Calculated properties

- Hf3TiN4 in R-3m: DFT (r2SCAN) density ρ 11.95 g/cm3, energy above the convex hull of competing phases 43 meV atom⁻¹, cohesive energy (E_coh) 7.25 eV atom⁻¹, density of states at the Fermi level 0.32 per eV per atom
- MoNb4O13 in #25: DFT (r2SCAN) magnetic moment 0.00 μ_B/atom
- MnRh2GaAl3 in R3m, (01-15) surface: DFT (r2SCAN) (remark: on the second side of (01−15), with the saddle 0.38 eV below the gas) energy barrier for dissociating gaseous H2 on the surface (r²SCAN) 0 eV
- Sr7CrTa4V4O24 in Pc: r²SCAN+U magnetic moment 0.00 μ_B/atom
- TiInB in P-6m2, (0001) surface: DFT (r2SCAN) surface energy γ 0.47 J m⁻²
- GeTeSe in #24: hybrid DFT (HSE06) calculated minimum direct energy gap 1.45 eV, calculated E_g^SOC 1.14 eV
- Sc2CdSeS3 (0001) in #166: r²SCAN+rVV10 surface energy γ 0.91 J m⁻²
- IrCo5 in #160: DFT (r2SCAN) density ρ 11.55 g/cm3, cohesive energy (E_coh) 5.07 eV atom⁻¹, density of states at the Fermi level 0.77 per eV per atom